First-principles data

compound; symmetry; system; functional; remark; result; experimental value
KTaS2; R-3m; wavelength: 633, thickness: 10; r2SCAN, from the optical spectrum; -; intraband plasma energy ħω_p 3.42 eV; -
Hg3Cd; P63/mmc; -; r2SCAN+rVV10; -; E_form 0.0 eV per atom; -
Ga2O3; P1; -; DFT-r2SCAN; -; "D_calc 5.84 g/cc; atomisation energy per atom 4.85 eV per atom"; "Ga2O3 (α (corundum), R-3c): density = 6.4762 g/cm³ (297 K, X-ray density); Ga2O3 (β, monoclinic, C2/m): cohesive energy = 4.9031 eV per atom (0 K)"
YOBr; R-3m; -; vdW-DF3-opt2; -; E_form -3.1 eV per atom; -
Sn2OS; P4/nmm; -; r2SCAN+rVV10, averaged at 300 K; -; ⟨mh*⟩ 0.93 m0; -
CuSn3S8; P-3m1; -; DFT-PBEsol; -; E_form -0.2 eV per atom; -
NaBCl4; I-42m; -; r2SCAN+rVV10; -; magnetic moment per atom 0.0 μ_B/atom; -
Sc4AsS3; I4/mmm; -; DFT-r2SCAN; -; "D_calc 3.94 g/cc; formation energy ΔEcp relative to the most competing phases 8 meV atom⁻¹; Fermi-level density of states 0.45 per eV per atom"; -
Cs2Se3; Cmc21; -; DFT-r2SCAN; -; "D_calc 4.27 g/cc; formation energy ΔEcp relative to the most competing phases -40 meV atom⁻¹; atomisation energy per atom 2.79 eV per atom"; -
ZrTiTe4; P-3m1; -; r2SCAN+rVV10, harmonic; -; "lowest optical phonon frequency ω_opt(Γ) in r2SCAN (< 0 if imaginary) 26 cm^-1; highest zone-centre mode frequency from r²SCAN, neglecting LO–TO splitting 258 cm^-1; r2SCAN minimum phonon frequency ω_min over cell-doubling modes (< 0 if imaginary) 18 cm^-1; largest imaginary phonon frequency from dispersion-corrected r2SCAN (given as negative, 0 if none) 0 cm^-1; ω_max (r2SCAN) 259 cm^-1; mode-averaged phonon frequency ω_avg from the r2SCAN meta-GGA 122 cm^-1"; -
GaSeBr; P21/c; -; GW (G0W0@r2SCAN); -; theoretical bandgap 4.0 eV; -
PtZnSi; F-43m; -; DFT-r2SCAN; -; V/N 16 Å^3/atom; -
Na3TaO4 (sodium orthotantalate); P2/c; -; DFT-r2SCAN; -; "high-frequency dielectric constant ε∞ 3.15; minimum optical phonon frequency at q = 0 80 cm^-1; highest phonon frequency at Γ with the non-analytical term correction 767 cm^-1"; -
Mg5Ga2Pb; I4/mcm; -; PBEsol, Reuss's bound at 300 K; -; PBEsol-calculated K_Reuss at 300 K 37.6 GPa; -
Hg3Zn2(PO4)2; P21/c; -; r2SCAN+rVV10; -; theoretical Kane energy EP of the lowest direct interband transition 3.34 eV; -
CeRuBN; P4/nmm; -; DFT-r2SCAN; -; magnetic moment per atom 0.2 μ_B/atom; -
Li2Ge2O5; Ccc2; -; DFT-r2SCAN; without LO-TO splitting; top zone-centre optical mode 984 cm^-1; -
ScV2Ga4; I4/mmm; -; DFT-r2SCAN; -; V/N 16 Å^3/atom; -
ScCoP; Pnma; -; DFT-r2SCAN; -; magnetic moment per atom 0.3 μ_B/atom; -
TiH4As2O9; I4; -; DFT-r2SCAN; -; magnetic moment per atom 0.0 μ_B/atom; -
KBi2O2F3; P4/nmm; -; DFT-r2SCAN; -; E_form -2.2 eV per atom; -
KCu2S2; P-3m1; -; r2SCAN+rVV10; -; "D_calc 4.06 g/cc; formation energy ΔEcp relative to the most competing phases 36 meV atom⁻¹; atomisation energy per atom 3.74 eV per atom; Fermi-level density of states 0.69 per eV per atom"; -
Na3LiS2O8; C2/m; -; a learned potential, harmonic, on a structure that the potential relaxed and DFT didn't; -; "lowest zone-center optical phonon frequency (MLIP, imaginary shown as negative) 34 cm^-1; ML-potential frequency of the top Gamma-point phonon excluding the LO shift 1237 cm^-1; minimum phonon frequency over cell-doubling q-points with a machine-learned interatomic potential (negative values denote imaginary frequencies) -26 cm^-1; imaginary soft-mode frequency from an ML potential (most negative value, 0 if none) -26 cm^-1; MLIP maximum phonon frequency 1272 cm^-1"; -
ReAl; P4/nmm; -; DFT-r2SCAN; -; V/N 14 Å^3/atom; -
KZnP; P63/mmc; -; r2SCAN+rVV10; -; magnetic moment per atom 0.0 μ_B/atom; -
CsCuS2; Cmcm; -; DFT-r2SCAN; -; E_form -0.7 eV per atom; -
Cu3Cd2Zn; R-3m; -; DFT-r2SCAN; -; "D_calc 9.07 g/cc; formation energy ΔEcp relative to the most competing phases -2 meV atom⁻¹; atomisation energy per atom 2.60 eV per atom; Fermi-level density of states 0.33 per eV per atom"; -
CaSnS3; R-3; -; r2SCAN+rVV10; -; E_form -1.2 eV per atom; -
Sc3SnC; Pm-3m; -; DFT-PBE; -; magnetic moment per atom 0.0 μ_B/atom; -
LiSbS2; C2/m; -; r2SCAN, of the electrons alone, at long wavelengths; -; "birefringence 0.725; index of refraction 2.680"; -
LiSc2O3; Cmmm; -; DFT-r2SCAN; -; "ratio of the two largest principal plasma energies (smaller/larger) 0.85; ⟨ε2^inter⟩ (λ = 800–2500 nm) 1.3; mean absorption cross section per unit volume of a small sphere in water at wavelengths from 700 to 1350 nm 27.9 μm² per μm³; mean absorption cross section per unit volume of a small sphere in water at wavelengths from 400 to 700 nm 34.6 μm² per μm³"; -
ScBeSiAs; P4/nmm; -; anisotropic Eliashberg theory in PBEsol; -; Tc (aniso. Eliashberg) 0.0 K; -